First-principles data

Within PBEsol at r2SCAN's lattice, Al on Si's site next to C on Si's site in alpha-quartz SiO2 in P3221 (charge 0, C1 symmetry, local vibrational mode: the highest of 2, mainly a stretch of O-C) (remark: its lab check passed, but had no case like this) is found to have a harmonic frequency ω of 1611 cm-1.
Within r²SCAN, an O dopant on a N site complexed with a P dopant on a Si site in β-silicon nitride in P63/m (charge -2, on the N site with 3 Si at 1.73 Å) is found to have an average partial charge from Bader analysis of 2 nitrogen atoms 4.2 Å away from the defect center of -2.31 e and a Bader partial charge q on one nitrogen atom lying 4.3 Å from the defect center of -2.32 e.
An In atom (bonded to 5 O; 2.69 Å from the defect) at an O vacancy (charge +2; the missing O was bonded to 3 In and 1 Zn; nearest metals In at 2.3 Å, In at 2.7 Å, Zn at 2.7 Å, In at 2.8 Å and In at 3.4 Å) in amorphous InGaZnO_x (In/Ga/Zn molar ratio 5/1/3) was studied in HSE06 on r2SCAN geometries (remark: such values missed their lab check, which had only other elements; a learned potential made the glass; includes a lasting rearrangement of the glass), where its ¹¹⁵In quadrupolar coupling constant C_Q equals -120 MHz.
Within ωB97M-V/SMD//B3LYP-D4 with no outer waters and a literature proton hydration energy, the reaction [CrF(H2O)5]²⁺ ⇌ [CrF(OH)(H2O)4]⁺ + H⁺ in aqueous solution (remark: this method missed its lab check; the method's mean absolute error on like measurements is 4.1 log units) is found to have a pKa (25 °C) of -0.6 and a ΔrG° at 25 °C of -3.6 kJ mol⁻¹.
An O atom (neighbours Ga at 1.84 Å (which has 4 O), Ga at 1.93 Å (4 O), Zn at 2.11 Å (5 O), In at 2.39 Å (4 O); 2.43 Å from the defect) at an O vacancy holding one H (charge +1; as H on metal; the missing O was bonded to 3 In and 1 Ga; nearest metals In at 1.9 Å, In at 2.1 Å, Ga at 2.4 Å, In at 2.4 Å and Ga at 3.3 Å) in a-InGaZnO4 was studied in HSE06 on r2SCAN geometries (remark: such values missed their lab check; a learned potential made the glass; includes a lasting rearrangement of the glass), where its nuclear quadrupole coupling constant C_Q of ¹⁷O equals -3.42 MHz and its quadrupolar asymmetry equals 0.39.
Within r²SCAN, O on N's site next to interstitial H in Si2N2O in Cmc21 (in its lowest form at each charge) (remark: not checked against measurements) is found to have an algebraically smallest eigenvalue of Pij, the elastic dipole tensor, in the 0 charge state (positive if the crystal expands) of -3.4 eV, a second-largest principal component of the elastic dipole tensor for charge state 0 (positive if the defect expands the lattice) of 1.5 eV and a largest principal value of the elastic dipole tensor in charge state 0 (positive for lattice expansion) of 12.2 eV.
Within CCSD(T)//ωB97X-D3(BJ), the gas-phase dissociative electron attachment e⁻ + GaH3(PMe3) → GaH3⁻ + PMe3 (remark: not checked against measurements) is found to have a thermochemical onset at 0 K of 0.71 eV.
the gas-phase reaction SnMe3(OiPr) → SnHMe3 + Me2CO was studied in transition-state theory on PBE0-D3(BJ) (remark: not checked against measurements), where its log10[k∞(200 °C)/s⁻¹] equals -8.2, its log10[k∞(300 °C)/s⁻¹] equals -4.5 and its log10[k∞(400 °C)/s⁻¹] equals -1.8.